Simulation summary

Task: estimate the r²SCAN+rVV10 result for a C atom (in CH2O; bonded to 2 H and O, and to C of the surface) of reacted HCHO (turned into C2H5O (with CH3 from the slab, on Si)) on α-cristobalite SiO<sub>2</sub>(101) surface with 2.4 OSi(CH3)3 and 2.4 OH groups per nm² (θ = 0.61 nm⁻²) (remark: one of several forms of this termination; other products may be lower).
Answer: bond length C-H 1.09 Å, bond length C-O 1.43 Å, bond length C-C (to the surface) 1.51 Å and height above the adsorbate-free surface's top heavy atom -1.3 Å

Q: What does r2SCAN meta-GGA give for cation-codoped polar orthorhombic Hf<sub>0.5</sub>Zr<sub>0.5</sub>O<sub>2</sub> containing Sc (9.38% of cation sites) and V (9.38% of cation sites) (at zero stress, single quasirandom Hf<sub>13</sub>Zr<sub>13</sub>Sc<sub>3</sub>V<sub>3</sub>O<sub>64</sub> supercell without domain walls, tensor axes: 1 long axis, 3 along P (P = 0 in fluorite)) (remark: not checked against measurements; functionals disagree widely)?
A: The piezoelectric constant d33,f of a clamped film (along c) is -2.36 pm/V.

Task: estimate the r²SCAN on r²SCAN+rVV10 geometries result for an F atom (bonded to Al of the surface) of reacted ClF3 (split into Cl (on Al) and 3 × F (on Al)) on adsorbate-free Al (111) facet (θ = 0.91 nm⁻²) (remark: other products may be lower).
Answer: Bader charge of F (ground state) -0.85 e, Bader charge of F (with the core hole, counting its charge) -0.03 e and adsorbate's gain of Bader electrons with the core hole (which overstates the charge transfer) 0.28

Q: What does HSE06 hybrid DFT give for substitutional vanadium in C in Fd-3m (charge -1, spin 1, about Td symmetry, nucleus: C with 3 C at 1.49 Å and 1 V at 1.82 Å, 1.82 Å from the atom with the most spin, mean of 4 alike)?
A: The principal ¹³C hyperfine value (smallest in size) is -12.9 MHz, the principal ¹³C hyperfine value (middle in size) is -14.5 MHz, the principal ¹³C hyperfine value (largest in size) is -14.5 MHz and the core-polarization part of the isotropic ¹³C hyperfine coupling is 3.30 MHz.

Q: What does PBEsol on r²SCAN geometries give for an interstitial Sb in organosilicate glass (SiCOH), CH3/Si = 1/3 (charge state +2, E<sub>F</sub> at midgap, averaged over the lowest-energy site of each cell) (remark: not checked against measurements; the glass is a bond-switching model)?
A: The solution energy (against bulk Sb) is 5.30 eV and the solution energy (against a free Sb atom) is 2.20 eV.

Q: What does r²SCAN+rVV10//rev-vdW-DF2 give for dissociation of adsorbed cyclo[CH(SiI<sub>2</sub>)CHCHCHCH] into adsorbed Cp and adsorbed SiI<sub>2</sub> on Si/Ti-terminated C54 TiSi<sub>2</sub>(131), with axes a < b < c (remark: the same calculation in rev-vdW-DF2 missed its lab check)?
A: The activation barrier from the adsorbed reactant is 0.79 eV.

Q: What does DD-PBE0 on HSE06 geometries give for Zn<sub>La</sub> in A-La<sub>2</sub>O<sub>3</sub> (charge -2, spin 1/2, about Cs symmetry, nucleus: Zn with 3 O at 2.13 to 2.14 Å, part of the defect and with the most spin) (remark: this charge is never the stable one; the isotropic part lacks core polarization)?
A: The isotropic ⁶⁷Zn hyperfine coupling a is 849 MHz and the axial ⁶⁷Zn hyperfine coupling b (A∥ = a + 2b) is 9.11 MHz.

Task: estimate the one-shot HSE06 on r²SCAN+rVV10 orbitals and geometries result for a free-standing (101) film of 6 cation layers cut from tetragonal (P42/nmc) ZrO2 (indexed on a 3.6 × 3.6 × 5.2 Å cell, with 2 H2O taken up on each face, doped with 2 La for Zr and 1 O vacancy per 45 Å² cell, dopants in the second cation layer) (remark: the same calculation in r2SCAN+rVV10 missed its lab check; includes a lasting rearrangement of the host).
Answer: segregation energy from the film's middle (negative if favorable) -0.222 eV per La

Q: What does r²SCAN+rVV10 give for an adsorbed Ti monomer on Ag(111) stretched biaxially by 1.5% (remark: this method missed its lab check on metal adatoms)?
A: The adsorption energy from the free atom (negative if bound) is -2.560 eV.

Task: estimate the r2SCAN meta-GGA result for O at an interstitial site in amorphous In-Ga-Zn oxide (In:Ga:Zn = 3:2:1 at. ratio) (site where it relaxes to a peroxide ion at charge 0, O bonded to In (2.11, 2.34, 2.56 Å) and its partner O bonded to In (2.17, 2.26, 2.31 Å)) (remark: a learned potential made the glass; not checked against measurements, and a related check on crystals missed; a single hole may be bound too weakly; one site in one model; a lower form exists; includes a lasting rearrangement of the glass).
Answer: effective correlation energy U 0.06 eV

Q: What does r²SCAN+rVV10 give for diffusion of the interstitial O along the coincidence interface of Al-terminated θ-CuAl2(001) with two sheets of graphene (lattice-matched at 3:20 surface cells with a 15° twist, mismatch strain of 3.5% and -0.4% taken up by graphene) (remark: the same calculation in r2SCAN missed its lab check; an idealized interface)?
A: The migration barrier (along [010]) is 1.86 eV, the migration barrier (along [-100]) is 1.86 eV, the migration barrier in the easiest direction minus the bulk's is 0.47 eV and the migration barrier in the easiest direction minus the bulk's, plus the segregation energy is -0.04 eV.

Q: What does DFT (PBEsol) give for monolayer AlInS<sub>2</sub>Se in the α-In<sub>2</sub>Se<sub>3</sub> structure (bottom to top: S-Al-Se-In-S) (optimized from a polar initial structure, lower metal tetrahedrally and upper metal octahedrally coordinated) (remark: not checked against measurements; another form is lower than the polar one)?
A: The lattice constant is 3.773 Å, the thickness between its outer atomic planes is 6.25 Å, the height of the middle anion above the metals' mean is 0.265 Å, the out-of-plane 2D polarization (positive upward) is -14.89 pC/m and the electrostatic potential step (vacuum above minus below) is -1.682 V.

Q: What does HSE06 hybrid DFT give for the Ca<sub>Al</sub>-Ge<sub>Al</sub> complex in alpha-Al<sub>2</sub>O<sub>3</sub> in R-3c (charge +2, spin 1, about C1 symmetry, nucleus: Al with 6 O at 1.80 to 2.19 Å, 2.19 Å from the atom with the most spin) (remark: the isotropic part lacks core polarization)?
A: The principal ²⁷Al hyperfine value (smallest in size) is -10.9 MHz, the principal ²⁷Al hyperfine value (middle in size) is -11.5 MHz and the principal ²⁷Al hyperfine value (largest in size) is -11.9 MHz.

Task: estimate the LAK on r²SCAN geometries result for a Zn atom (bonded to 4 O; 3.90 Å from the defect) at an O vacancy (charge +2; the missing O was bonded to 4 In; nearest metals In at 1.7 Å, In at 2.5 Å, In at 2.7 Å, In at 2.7 Å and Zn at 3.5 Å) in amorphous InZnO_x (In/Zn = 1/1) (remark: such values missed their lab check; a learned potential made the glass; the structure isn't a minimum in HSE06).
Answer: quadrupole coupling C_Q of ⁶⁷Zn 23.6 MHz

Q: What does rev-vdW-DF2 on r²SCAN+rVV10 geometries give for the reaction Sn-O + H2O → Sn-OH + H-O of one molecule with one Sn-O bond in SnO<sub>2</sub> in the amorphous state (one bond chosen for product stability, 1.97 Å long, coordination 5 O at the attacked Sn and 2 Sn at the leaving O, angle at that O 142°) (remark: the same calculation in r2SCAN+rVV10 missed its lab check on reaction energies; a learned potential made the glass; other bonds change too; the search is unsure in glasses with a metal; the attacked bond doesn't fully break)?
A: The reaction energy (from the free gas and the empty glass, negative if favourable) is -1.15 eV.

Q: What does r²SCAN+rVV10 give for the band of the antisymmetric stretch of H bonded to Ru and Si (one mode per cell) at the reacting site after the step Si-H* + Ru(EtCp)(dmpd) → Si-Ru(EtCp)* + Hdmpd (dmpd = 2,4-dimethylpentadienyl) on Si(100)-(2×1):H with one H bonded to each Si of every dimer (in-plane cell area of 1.2 nm²) (remark: the product may have lower forms)?
A: The share of the named motion in the band is 69 %.

Q: What does r²SCAN ΔSCF on r²SCAN+rVV10 geometries give for a C atom (in C5HF6O2; bonded to H and 2 C) of reacted hexafluoroacetylacetone (enol) (split into C5HF6O2 (on Mg) and H (on O)) on bare MgO(100) surface (θ = 0.71 nm⁻²) (remark: not checked against measurements; other products may be lower; less sure, as electrons probably drifted into a level that the hole pulls down)?
A: The core-level C 1s binding-energy shift (relative to C bonded to H and 2 C in gaseous Hhfac) is -2.30 eV and the final-state (screening) part of the C 1s shift (relative to C bonded to H and 2 C in gaseous Hhfac) is -1.19 eV.

Task: estimate the RPBE on r²SCAN geometries result for In on Ti's site in TiB2 in P6/mmm (remark: not checked against measurements; may not be converged with the cell's size).
Answer: solution energy (against bulk In and bulk Ti) 6.79 eV

Q: What does r²SCAN+rVV10 give for the reaction Si-Si + HCl → Si-Cl + H-Si of one molecule with one Si-Si bond in amorphous SiOₓ with x = 1.75 (modelled as Si40O70) (at one 2.29 Å bond picked as typical, with the attacked Si bonded to 3 O and 1 Si, and the leaving Si to 3 O and 1 Si at angles of 108°, 109° and 111° to the bond) (remark: not checked against measurements; the glass is a bond-switching model)?
A: The energy of the molecule beside the bond before it reacts (relative to the free gas and the empty glass) is -0.43 eV.

Q: What does optB88-vdW//rev-vdW-DF2 give for NO on Ru(0001) with 1.9 chd nm⁻² preadsorbed (1.59 nm² cell, chd: 1,3-cyclohexadiene) (remark: the same calculation in rev-vdW-DF2 missed its lab check on clean surfaces; the clean surface's cell may differ in width)?
A: The change in adsorption energy from the clean surface (positive if weaker) is -0.19 eV.

Q: What does ωB97M-V/SMD//B3LYP-D4 give for Al–N bond cleavage in Al(OH)F(H<sub>2</sub>O)-NHAl(OH)<sub>2</sub>(H<sub>2</sub>O) (a cluster model of AlN) by H<sub>3</sub>PO<sub>4</sub> in aqueous solution (3 additional explicit water molecules, 1 M etchant, pathway in which the metal first binds the incoming group) (remark: this method missed its lab check; the change with temperature is unreliable; rough, as its top isn't a saddle; the metal has fewer neighbors than in many solids, so may react far more easily than its film; the metal may hold too few waters; ωB97M-V's barriers on metals are below measured ones; forms with a further bridge, which can be much lower, were left out)?
A: The Gibbs energy barrier at 80 °C (largest rise from the reactants or any minimum reached first) is 67.3 kJ/mol, the log10 of the Eyring rate per bond in s⁻¹ (80 °C, 1 mol/L of etchant) is 2.9, the Gibbs energy barrier at 160 °C (largest rise from the reactants or any minimum reached first) is 66.3 kJ/mol and the log10 of the Eyring rate per bond in s⁻¹ (160 °C, 1 mol/L of etchant) is 5.0.

Q: What does RPBE on r²SCAN geometries give for La<sub>Ta</sub> in Ta<sub>4</sub>N<sub>5</sub> in I4/m (element-rich limits at μ<sub>i</sub> = μ<sub>i</sub>(pure element) or where a vacancy formation energy reaches zero, other compounds neglected) (remark: not checked against measurements)?
A: The solution energy (Ta-rich, La from bulk La) is 2.25 eV and the solution energy (N-rich, La from bulk La) is 0.49 eV.

Task: estimate the r²SCAN on HSE06 geometries result for Co<sub>Zr</sub> in monoclinic ZrO<sub>2</sub> in P2<sub>1</sub>/c (charge +1, spin 2, about C1 symmetry, nucleus: O with 1 Co at 2.19 Å and 2 Zr at 2.25 to 2.28 Å, 2.19 Å from the atom with the most spin) (remark: a lower, rearranged state exists; the ground state is unsure; in a test radical the isotropic part was over 25% off the all-electron value).
Answer: isotropic ¹⁷O hyperfine coupling a -37.1 MHz and axial ¹⁷O hyperfine coupling b (A∥ = a + 2b) -28.7 MHz

Task: estimate the TASK on r²SCAN+rVV10 geometries result for a shorted metal-ferroelectric-metal structure of Pca2_1 ZrO<sub>2</sub>(001) with Hf(0001) as top and bottom electrodes (hcp hafnium constrained to the film's in-plane cell, film 8 cationic layers thick, one domain, sharp interfaces, polarization defined against the cubic fluorite parent) (remark: the same calculation in r2SCAN+rVV10 missed its lab check; includes any change in the interface's bonding).
Answer: change in the electron barrier on polarization switching (pointing away from the electrode minus toward it) 0.12 eV

Task: estimate the HSE06 (relaxed in HSE06) result for N on O's site in amorphous In-Ga-Zn oxide (In:Ga:Zn = 1:1:4) (at an O site originally bonded to Ga at 1.83 Å, Zn at 1.98 Å, In at 2.05 Å, Fermi level at the conduction band minimum, against ½N2 and ½O2) (remark: a learned potential made the glass; not checked against measurements, and a related check on crystals missed; one site in one model; includes a lasting rearrangement of the glass).
Answer: formation energy (charge +1) 4.95 eV

Q: What does r2SCAN meta-GGA give for the recoil ejection of SiHO from the surface of Si<sub>0.5</sub>Ge<sub>0.5</sub>(100)-(2×1) with one H per dimer atom plus 1.6 additional O per nm² (SiHO with its shared ligands kicked outward normal to the surface, its Si bonded to 2 surface Ge atoms and its O atoms making 1 bonds to surface Si, Si 1.36 Å under the uppermost atom, 1.22 nm², 0 K) (remark: not checked against measurements)?
A: The frozen-atom removal energy (to take neutral SiHO far away with every atom frozen) is 7.45 eV.

Task: estimate the r²SCAN on HSE06 geometries result for the Y<sub>Hf</sub>-V<sub>O</sub> complex in HfZrO<sub>4</sub> in Pc (polar orthorhombic phase, Hf and Zr in alternate (001) planes, charge 0, spin 1/2, on the O site with 2 Hf and 1 Zr at a mean 2.11 Å, about C1 symmetry, nucleus: Zr with 7 O at 2.04 to 2.28 Å, 3.54 Å from the atom with the most spin).
Answer: quadrupole coupling eQVzz/h of ⁹¹Zr 22.3 MHz and net spin on the atom (in its Voronoi cell) 0.007 electrons

Task: estimate the HSE06 hybrid DFT result for the Al<sub>In</sub>-Ga<sub>In</sub> complex in bixbyite In<sub>2</sub>O<sub>3</sub> (charge +1, spin 1/2, on the In site with 6 O at a mean 2.18 Å and the In site with 6 O at a mean 2.19 Å, about C1 symmetry, nucleus: In with 6 O at 2.12 to 2.35 Å, 2.35 Å from the atom with the most spin) (remark: the isotropic part lacks core polarization).
Answer: isotropic ¹¹⁵In hyperfine coupling a -36.3 MHz and axial ¹¹⁵In hyperfine coupling b (A∥ = a + 2b) -2.08 MHz

Q: What does dielectric-dependent range-separated hybrid r²SCAN give for a nearest-neighbor N_S–N_S pair on opposite sides of a free-standing 2H-MoS<sub>2</sub> monolayer (remark: a charge is only barely stable)?
A: The highest stable charge is 1 e.

Task: estimate the r²SCAN molecular dynamics result for a lattice N atom given an initial recoil energy in GaN in P6<sub>3</sub>mc (wurtzite, coordinated by 4 Ga, 192-atom supercell at 0 K, recoil direction about 3° from [11-20] and 38° from the direction to a bonded neighbor, impact parameter 0.2 Å with the N atom 3.2 Å ahead) (remark: may be off, as a trajectory didn't conserve energy well).
Answer: greatest kinetic energy of any other atom (after a recoil of 14.3 eV) 1.2 eV

Q: What does HISS give for an O vacancy near the interface of amorphous La2O3 on amorphous SiO2 (1.8 Å into the amorphous La2O3 from interface 1, at a site bonded to 4 La) (remark: one site in one model; the glass itself may hold the carrier; the defect moves or rebonds away from this site; not converged with the cell's size; a lower structure may be missing; the same calculation in HSE06 missed its lab check)?
A: The transition level above valence band of amorphous La2O3 (+2/0) is 4.88 eV.

Task: estimate the r²SCAN+rVV10 result for a perovskite BaTiO<sub>3</sub> supercell of 8 formula units with 1 Ti replaced by Zn and another 2 by Ta (most favorable arrangement found, cell and ions relaxed, space group Cm (No. 8), referred to pseudo-cubic axes a ≤ b ≤ c) (remark: not checked against measurements; the cell is polar, so this may be a frozen ferroelectric's response; includes local shifts around the defects).
Answer: ionic polarization from formal charges 15.3 μC/cm²